Task: estimate the r²SCAN result for B2CS in I-42d, #122.
Answer: electrons per atom (filled shells, B 2p) 2.1, electrons per atom (filled shells, C 2p) 3.4, band centre from the valence band top (filled shells, C 2p) -4.46 eV, electrons per atom (filled shells, S 3p) 4.0 and band centre from the valence band top (filled shells, S 3p) -5.99 eV

Q: What does r²SCAN+rVV10 give for LaSrKBr6 in P-31c, #163?
A: The hole mass (in the ab plane) is 12 m_e and the hole mass (along c) is 1.6 m_e.

Task: estimate the r²SCAN result for AlInCa2 in Fm-3m, #225.
Answer: nearest neighbours (Ca–Al) 3.27 Å and nearest neighbours (Ca–In) 3.27 Å

Task: estimate the r²SCAN+SOC result for InY2RbSe4 in P-6m2, #187.
Answer: valence spin splitting 0.00 meV and conduction spin splitting 0.00 meV

Task: estimate the r²SCAN result for AgPd9Hf2 in P4/mmm, #123.
Answer: unscreened plasma energy of free electrons 4.01 eV, least unscreened plasma energy over polarisations 2.35 eV, lowest plasmon 9.23 eV, sunlight absorbed by an opaque piece 44 %, daylight through a 10 nm film 11 % and width of hyperbolic range 0.00 eV

Q: What does r²SCAN+rVV10 give for ScAg2Cs3Cl8 in P-3m1, #164?
A: The distance to the next valence band is 0.00 eV.

Task: estimate the r²SCAN+rVV10 result for AuAsSe in P2_1/c, #14.
Answer: mean Bader basin volume (Au) 23.3 Å³, mean Bader basin volume (As) 22.2 Å³ and mean Bader basin volume (Se) 26.0 Å³

Task: estimate the r²SCAN result for Ba6PdAg in P-31c.
Answer: nearest neighbours (Ba–Pd) 3.19 Å and nearest neighbours (Ba–Ag) 3.37 Å

Task: estimate the r²SCAN result for Al2La in P6/mmm, #191.
Answer: states at the Fermi level per eV per atom of its element (La 5d) 0.95, states at the Fermi level per eV per atom of its element (La 4f) 0.053 and states at the Fermi level per eV per atom of its element (Al 3p) 0.25

Task: estimate the r²SCAN+U result for AmNi4O8 in C2/m, #12.
Answer: nearest neighbours (Ni–O) 1.87 Å and nearest neighbours (Am–O) 2.23 Å

Q: What does r²SCAN+U give for BaCu2P2O8 in P-1, #2?
A: The nearest neighbours (P–O) is 1.51 Å, the nearest neighbours (Cu–O) is 1.94 Å and the nearest neighbours (Ba–O) is 2.78 Å.

Task: estimate the r²SCAN+rVV10 result for AgTe2Se in I4mm, #107.
Answer: mean Bader charge (Ag) 0.24 e, mean Bader charge (Te) 0.08 e and mean Bader charge (Se) -0.40 e

Q: What does r²SCAN+rVV10 give for Bi5Sn2In5 in C2/m, #12?
A: The field gradient Vzz (Sn) is -4.59 ×10²¹ V/m² and the field gradient's asymmetry (Sn) is 0.57.

Task: estimate the HSE result for MoPaY2O8 in Cmmm, #65.
Answer: calculated band gap 2.26 eV

Task: estimate the r²SCAN result for Tl2RuW3O12 in C2/m.
Answer: mean electron effective mass 2.30 m_e

Task: estimate the r²SCAN result for SrRhAl2 in Cmcm.
Answer: width of hyperbolic range 0.00 eV and mean interband ε2 from 800 to 2500 nm 30

Task: estimate the r²SCAN+rVV10 result for KH2Br in Pmmn, #59.
Answer: formation energy -0.95 eV/atom

Task: estimate the r²SCAN result for WNbTaTi in F-43m, #216.
Answer: reflectance (450 nm) 49 %, reflectance (550 nm) 48 %, reflectance (633 nm) 49 % and reflectance (650 nm) 50 %

Task: estimate the r²SCAN result for Pt2YLa2 in P4/mbm, #127.
Answer: resistivity times mean free path along worst axis 18.5 ×10⁻¹⁶ Ω m²

Task: estimate the r²SCAN result for NpCsF5 in C2/c, #15.
Answer: nearest neighbours (Np–F) 2.11 Å and nearest neighbours (Cs–F) 2.94 Å

Q: What does r²SCAN give for HfAgKS3 in P2_1/m, #11?
A: The mean Bader charge (K) is 0.84 e, the mean Bader charge (Ag) is 0.26 e, the mean Bader charge (Hf) is 2.24 e and the mean Bader charge (S) is -1.12 e.

Task: estimate the r²SCAN+rVV10 result for Sn2PuLiSe4 in P2/m, #10.
Answer: energy above hull 81 meV/atom, cohesive energy 3.91 eV/atom, density 6.47 g/cm³ and formation energy with spin-orbit coupling -1.009 eV/atom

Q: What does r²SCAN give for Al2CuZr4 in I4mm, #107?
A: The formation energy is -0.31 eV/atom.

Task: estimate the r²SCAN result for La2Ag3Au4 in Fmmm.
Answer: electrons per atom (filled shells, La 5d) 2.3, band centre from the Fermi level (filled shells, La 5d) -2.82 eV, electrons per atom (filled shells, La 4f) 0.2, band centre from the Fermi level (filled shells, La 4f) -2.83 eV, electrons per atom (filled shells, Ag 4d) 9.8 and band centre from the Fermi level (filled shells, Ag 4d) -4.98 eV